We ran DFT (r2SCAN) on C$_4$H$_8$ClN$_3$O [P2$_1$/c, monoclinic] and found that its r2SCAN gap without SOC is 4.38 eV. We ran DFT (r2SCAN) on Ag1 Au2 Ni1 [P4/mmm, tetragonal] and found that its C$_{abs}$/V of a small sphere in water (400–700 nm) is 20 μm²/μm³ and its C$_{abs}$/V of a small sphere in water (700–1350 nm) is 4.0 μm²/μm³. We ran DFT (r2SCAN) on Mo1 Ti1 [Amm2, orthorhombic] and found that its 3d-projected local density of states at the Fermi level per eV per titanium atom is 1.01 and its 4d-projected local density of states at the Fermi level per eV per molybdenum atom is 0.58. When Ga4 Pt1 Ru3 [Pmmm, orthorhombic] is calculated with DFT (r2SCAN), the DOS at E$_F$ is 0.33 per eV per atom. We ran DFT (r2SCAN) on Hf1 Pt1 Ru1 Zn1 [F-43m, cubic] and found that its DOS at E$_F$ is 0.083 per eV per atom. We ran hybrid DFT (HSE06) on K3LiU2Te6 [C2/m] and found that its calculated E$_{gap}$ is 1.91 eV. We ran r2SCAN+U on O5 Si1 V1 Zn1 [P-1, triclinic] and found that its dE_g/dP is -14.1 meV/GPa, its calculated band gap volume deformation potential is 1.82 eV, its calculated direct band gap deformation potential ∂E$_g$,dir/∂ln V is 1.12 eV, its logarithmic volume derivative of the magnetic moment is 0.47 and its hydrostatic bulk modulus is 129 GPa. We ran DFT (r2SCAN) on Ir2 Pd1 Zn8 [Immm, orthorhombic] and found that its elastic stiffness constant C$_{44}$ is 53.8 GPa, its elastic stiffness constant C$_{55}$ is 75.6 GPa and its elastic stiffness constant C$_{66}$ is 11.7 GPa. When As1 In3 Se4 Zn1 [P1, triclinic] is calculated with r2SCAN+rVV10 shifted to the HSE06 gap, the calculated absorption threshold measured from the band-gap energy is 0.07 eV, the absorption threshold for vertical transitions at α = 10 μm⁻¹ is 2.86 eV, the 589 nm absorption coefficient due to k-conserving transitions is 4.5 per μm and the ideal solar cell efficiency η (thickness L = 0.5 μm, direct absorption) is 26.9 %. We ran DFT (r2SCAN) on the Mössbauer signal from 99Ru nuclei in Ru1 S4 Y6 [Cmcm, orthorhombic] and found that its Ru isomer shift δ (vs. Ru metal) is 0.05 mm/s, its eQV_zz(Ru) is -0.98 mm/s, its electric field gradient V$_{zz}$ at Ru is -12.6 ×10²¹ V/m² and its (V$_{xx}$ − V$_{yy}$)/V$_{zz}$ at the Ru site is 0.10. When La3 Ni2 Pt1 Zn3 [P-62m, hexagonal] is calculated with DFT (r2SCAN) (remark: metallic, and in good metals electrons carry most of the heat), the Pugh's ratio B/G is 2.84, the longitudinal speed of sound is 3.74 km s⁻¹, the transverse sound velocity is 1.83 km s⁻¹, the average elastic wave velocity v$_m$ is 2.05 km s⁻¹, the Debye temperature T$_D$ is 224 K and the minimum lattice thermal conductivity is 0.55 W/(m K). When Sr(PF6)Cl [R3m] is calculated with r2SCAN+SOC, the valence-band spin splitting is 0.00 meV and the CB spin splitting is 0.00 meV. We ran DFT (r2SCAN) on HfCrGe [Pnma] and found that its worst-axis ρ$_{0λ}$ is 64.3 ×10⁻¹⁶ Ω m². When Zr4MnNiP2 [Pm] is calculated with DFT (r2SCAN) (remark: metallic, and in good metals electrons carry most of the heat), the Pugh's ratio B/G is 1.71, the longitudinal speed of sound is 6.23 km s⁻¹, the transverse sound velocity is 3.57 km s⁻¹, the average elastic wave velocity v$_m$ is 3.97 km s⁻¹, the Debye temperature T$_D$ is 458 K and the minimum lattice thermal conductivity is 1.1 W/(m K). When the Mössbauer signal from 119Sn nuclei in Na1 O5 Sn1 V1 [C2/c, monoclinic] is calculated with DFT (r2SCAN), the chemical isomer shift of tin relative to SnO$_2$ or CaSnO$_3$ is 0.09 mm/s, the electric quadrupole splitting at the tin nucleus is 1.74 mm/s, the electric field gradient V$_{zz}$ at Sn is -21.0 ×10²¹ V/m² and the (V$_{xx}$ − V$_{yy}$)/V$_{zz}$ at the Sn site is 0.06. When stillwellite-type PbBPO$_5$ is calculated with DFT (r2SCAN), the elastic stiffness constant C$_{11}$ is 166 GPa, the elastic stiffness constant C$_{12}$ is 72.1 GPa, the elastic stiffness constant C$_{13}$ is 51.2 GPa, the elastic stiffness constant C$_{33}$ is 238 GPa, the elastic stiffness constant C$_{44}$ is 39.3 GPa and the elastic stiffness constant C$_{14}$ is 0.9 GPa. We ran r2SCAN+U on Nb1 O9 Sr3 Ti2 [P-3m1, trigonal] and found that its net spin moment is 0.00 μB per atom. We ran hybrid DFT (HSE06) on Li2CaCu2As2 [R-3m] and found that its calculated E$_{gap}$ is 0.00 eV. We ran hybrid DFT (HSE06) on BaPd2Bi2 [P21/m] and found that its calculated E$_{gap}$ is 0.00 eV. When Ag2 Cs6 O1 [P6$_3$mc, hexagonal] is calculated with DFT (r2SCAN), the cell volume per atom is 49.9 Å³/atom. We ran r2SCAN+rVV10 on C$_{15}$H$_{11}$ClO$_2$ [P2$_1$, monoclinic] and found that its effective mass of electrons is 4.50 m_0. When As2 Mn1 Na1 O7 [C2, monoclinic] is calculated with r2SCAN+U, the net spin moment is 0.00 μB per atom. When Br1 Ca1 I2 K1 [P2$_1$/m, monoclinic] is calculated with r2SCAN+rVV10, the calculated minimum vertical gap between the valence and conduction bands is 4.18 eV and the calculated band gap including spin-orbit coupling is 3.95 eV. We ran r2SCAN+U on Ag1 Cr2 Fe1 O8 [P-3m1, trigonal] and found that its electron eff. mass (ab plane) is 1.3 m_0 and its electron mass parallel to the c-axis is 15 m_0.